According to rev-vdW-DF2, the band of the O-H stretch of hydrogen-bonded OH bonded to Si (one mode per cell) at the reacting site before the step O-HfCl(OH)2* + H2O → O-Hf(OH)3* + HCl (earlier: HfCl4 binds at O-H and loses Cl as HCl, then H2O replaces the grafted group's Cl with OH, releasing HCl (twice)) on SiO2(101) (α-cristobalite, 4.9 single silanols/nm²) (lateral cell size 1.6 nm²) (remark: such values missed their lab check in r2SCAN+rVV10) has an ω_harm of 3268 cm⁻¹.
According to rev-vdW-DF2, the band of the Hf-N stretch of N bonded to two C and Hf (mixed with the rock of CH3 bonded to C; 2 modes per cell) at the reacting site after the step Si-H* + Hf(NEtMe)4 → Si-Hf(NEtMe)3* + HNEtMe on H-passivated Si(111) surface with one H bonded to each top-layer Si (lateral cell size 1.2 nm²) (remark: the product may have lower forms) has a harmonic freq. (intensity-weighted avg.) of 567 cm⁻¹.